Computed values

Calculations on the (001) surface of Ti2NbPd8 (space group C2/m) (12.0 Å film) with optB88-vdW yield a density of states within about 0.2 eV of the Fermi level of 0.633 states/eV per atom.

Calculations on C_P (site 3 of 3) in InAl3P3As (space group No. 25) (1 of 12 replaced) with PET-OMAD-S (machine-learned potential) yield a substitution energy of 2.20 eV.